First-principles data

| formula | space group | case | functional | result |
|---|---|---|---|---|
| AlGa2Y | P-3m1, no. 164 | (10-11) surface plane | r²SCAN | γ_surf 0.9 J/m2 |
| Th3La5Ge6 | R3, no. 146 | (02-21) surface plane | r²SCAN | γ_surf 1.1 J/m2 |
| WZnBa2O6 | Fm-3m, no. 225 | - | HSE06 | ΔHf -2.5 eV per atom |
| Ti14V8SiCH3Se42 | R3 | - | r2SCAN+rVV10 | E_exf 8.0 meV Å⁻² |
| Zn2PdO4 | P4122 | (001) surface | r²SCAN | γ_surf 1.4 J/m2 |
| MgCdIn2I6 | P21/m | (102) surface | r2SCAN+rVV10 | γ_surf 0.2 J/m2 |
| PbIn15O24 | P1 | - | HSE06 | volume per atom 13 Å^3/atom |
| Bi5LaS8 | Pm, no. 6 | - | r2SCAN+rVV10 | ΔHf -0.7 eV per atom |